First-principles data

Within binary-encounter-Bethe (BEB) theory on G0W0 levels//ωB97X-D3(BJ), gaseous IrCp(CNMe) (name: (cyclopentadienyl)(methyl isocyanide)iridium) (remark: not checked against measurements; a ground state's spin is unsure) is found to have a k_ion (Maxwellian electrons, k_BT = 2 eV) of 2.9e-15 m³/s, a k_ion (Maxwellian electrons, k_BT = 3 eV) of 1.4e-14 m³/s, a k_ion (Maxwellian electrons, k_BT = 5 eV) of 6.1e-14 m³/s and a k_ion (Maxwellian electrons, k_BT = 10 eV) of 2.4e-13 m³/s.